First-principles data

| Compound | System | Functional | Remark | Arrhenius activation energy at 250 °C, relative to the adsorbed state [eV] | lg(A/s⁻¹) for the forward reaction of the adsorbed reactant, T = 250 °C | log10 of the rate constant from the adsorbed state in s⁻¹ at 250 °C | lg(k_rev/s⁻¹), T = 250 °C | log10 of the fraction of impinging molecules that react at 250 °C |
|---|---|---|---|---|---|---|---|---|
| a-Si₃N₄ with 4.3 F/nm² and 4.3 NH/nm² | reaction N-H* + Hf(NMe2)4 → N-Hf(NMe2)3* + HNMe2 (Hf(NMe2)4 = tetrakis(dimethylamido)hafnium), 1.16 nm² surface unit cell, gas-phase pressure of 10 Pa | transition-state theory on r²SCAN+rVV10 | this method missed its lab check on sticking probabilities; crowded by its periodic images; its edge-sharing tetrahedra may be unusually reactive; one patch of a glass that a learned potential made; the slab has a lower form; with estimated vibrations | 0.45 | 12.0 | 7.6 | 3.7 | -2.4 |